- TiRuGe (P-62m): LDA N(E) within ~0.2 eV of EF 0.637 states/eV per atom
- WRu3 (Pmmn): HISS+SOC N(E) within ~0.2 eV of EF 0.718 states/eV per atom
- Y2C electride (R-3m), +4.5% shear deformation between [11-20] and [1-100]: optPBE-vdW N(E) within ~0.2 eV of EF 0.882 states/eV per atom, average vF 2.206 10⁵ m/s, total energy per atom referenced to zero strain 6.820 meV per atom, τ 2.138 GPa
- VGe (P2_13), same cell size and shape as RuGe: TM N(E) within ~0.2 eV of EF 0.514 states/eV per atom